Simulation summary

1. L12 Fe3Pt [Pm-3m]: r2SCAN average DOS within approximately ±0.2 eV of the Fermi level 0.943 states/eV per atom, mean magnitude of the group velocity on the Fermi surface 3.087 10⁵ m/s, electron spin polarization in an energy window around EF -79.45 %, highest spin moment of any atom 3.089 Bohr magnetons [measured: ordered moment 2.7 μB (ordered fcc, for Fe)]
2. BiGaO3 [Cm]: MGGAC electron band mass 0.39 m₀